First-principles data

Task: estimate the MS1 result for a P_Te center in HgCd₂S₂Te [I4̄m2] (on 1 of 5 sublattice sites) (remark: doubtful).
Answer: total spin magnetic moment of the cell 0.499 Bohr magnetons and maximum site-projected spin moment 0.087 Bohr magnetons

Task: estimate the OFR2 result for S substituting for I in RbSr2O6I [R-3] (1 in 4).
Answer: total spin magnetic moment of the cell 1 Bohr magnetons and maximum site-projected spin moment 0.147 Bohr magnetons

Task: estimate the WC result for a Co_Ni center (site 2 of 2) in magnesium nickel oxide (MgNi₄O₈) [R3̄m] (on 1 of 8 sublattice sites) (remark: doubtful: the moment doesn't fit the electron count, so bands are partly filled on this k-mesh).
Answer: total spin magnetic moment of the cell 2.687 Bohr magnetons and maximum site-projected spin moment 1.565 Bohr magnetons

Q: What does DFT (LDA) give for a Ru_Ta center in rhombohedral double perovskite TaBiBa₂O₆ (on 1 of 4 sublattice sites)?
A: The total spin magnetic moment of the cell is 3 Bohr magnetons and the maximum site-projected spin moment is 1.859 Bohr magnetons.